Calculated properties

| Formula | Theory | Remark | Base-10 logarithm of the high-pressure-limit probability of reaction per collision at 100 °C | Base-10 logarithm of the high-pressure-limit probability of reaction per collision at 200 °C | Base-10 logarithm of the high-pressure-limit probability of reaction per collision at 300 °C | Base-10 logarithm of the high-pressure-limit probability of reaction per collision at 400 °C |
|---|---|---|---|---|---|---|
| the gas-phase oxidative addition IrH(PF3)3 + CH4 → IrH2(CH3)(PF3)3 | transition-state theory with Eckart tunneling on ωB97M-V//ωB97X-D3(BJ) | this method missed its lab check on rates; may be far slower at low pressure | -10.8 | -9.5 | -8.6 | -7.9 |
| vapor-phase exchange reaction of SiH2(CH2CH3)(N(CH3)2) with Zn(C2H5)2 producing SiH(CH2CH3)2(N(CH3)2) and ZnH(C2H5) | transition-state theory with Eckart tunneling on ωB97M-V//ωB97X-D3(BJ) | not checked against measurements | -19.0 | -16.6 | -15.0 | -13.8 |